Computed values

Formula; System; Functional; Remark; Result
single gas-phase pair of neutral Zn and Os atoms; lowest electronic state found, head-on collision, by centre-of-mass energy; scalar-relativistic CCSD(T); "not checked against measurements; lacks spin-orbit coupling, which matters here"; "classical turning point at 1 eV 2.033 Å; classical turning point at 3 eV 1.875 Å; classical turning point at 10 eV 1.632 Å; classical turning point at 30 eV 1.381 Å; classical turning point at 100 eV 1.108 Å"
single gas-phase pair of neutral V and Tc atoms; lowest electronic state found, head-on collision, by centre-of-mass energy; scalar-relativistic LDA; not checked against measurements; "classical turning point at 1000 eV 0.587 Å; classical turning point at 3000 eV 0.4054 Å"
single gas-phase pair of neutral Zn and In atoms; lowest electronic state found, head-on collision, by centre-of-mass energy; scalar-relativistic r2SCAN; not checked against measurements; "classical turning point at 1000 eV 0.627 Å; classical turning point at 3000 eV 0.4535 Å"
single gas-phase pair of neutral Ge and Sr atoms; lowest electronic state found, head-on collision, by centre-of-mass energy; scalar-relativistic CCSD(T); not checked against measurements; "classical turning point at 1 eV 2.269 Å; classical turning point at 3 eV 2.042 Å; classical turning point at 10 eV 1.704 Å; classical turning point at 30 eV 1.409 Å; classical turning point at 100 eV 1.100 Å; classical turning point at 300 eV 0.838 Å"
single gas-phase pair of neutral Cu and Hf atoms; lowest electronic state found, head-on collision, by centre-of-mass energy; scalar-relativistic r2SCAN; not checked against measurements; "classical turning point at 300 eV 0.853 Å; classical turning point at 1000 eV 0.646 Å; classical turning point at 3000 eV 0.4716 Å"
an isolated pair of neutral C and Tc atoms; lowest electronic state found, head-on collision, by centre-of-mass energy; scalar-relativistic LDA; not checked against measurements; "classical turning point at 1000 eV 0.4006 Å; classical turning point at 3000 eV 0.2578 Å"
single gas-phase pair of neutral K and As atoms; lowest electronic state found, head-on collision, by centre-of-mass energy; scalar-relativistic LDA; not checked against measurements; "classical turning point at 1 eV 2.053 Å; classical turning point at 3 eV 1.840 Å; classical turning point at 10 eV 1.563 Å; classical turning point at 30 eV 1.303 Å; classical turning point at 100 eV 1.021 Å; classical turning point at 300 eV 0.757 Å"
single gas-phase pair of neutral V and Fe atoms; lowest electronic state found, head-on collision, by centre-of-mass energy; scalar-relativistic r2SCAN; "not checked against measurements; r2SCAN's free V atom has a configuration that isn't the lowest in CCSD(T)"; "classical turning point at 1 eV 1.400 Å; classical turning point at 3 eV 1.340 Å; classical turning point at 10 eV 1.226 Å; classical turning point at 30 eV 1.078 Å; classical turning point at 100 eV 0.875 Å"
single gas-phase pair of neutral Al and Sn atoms; lowest electronic state found, head-on collision, by centre-of-mass energy; scalar-relativistic Hartree-Fock; not checked against measurements; "classical turning point at 1 eV 2.073 Å; classical turning point at 3 eV 1.922 Å; classical turning point at 10 eV 1.641 Å; classical turning point at 30 eV 1.332 Å; classical turning point at 100 eV 1.024 Å; classical turning point at 300 eV 0.787 Å"
an isolated pair of neutral I and Pt atoms; lowest electronic state found, head-on collision, by centre-of-mass energy; scalar-relativistic CCSD(T); "not checked against measurements; less sure, as one determinant describes the pair poorly"; classical turning point at 3000 eV 0.567 Å
single gas-phase pair of neutral Zr and Ru atoms; lowest electronic state found, head-on collision, by centre-of-mass energy; scalar-relativistic MP2; "not checked against measurements; less sure, as one determinant describes the pair poorly"; "classical turning point at 100 eV 1.105 Å; classical turning point at 3000 eV 0.4756 Å"
single gas-phase pair of neutral F and Xe atoms; lowest electronic state found, head-on collision, by centre-of-mass energy; scalar-relativistic Hartree-Fock; not checked against measurements; classical turning point at 3000 eV 0.3243 Å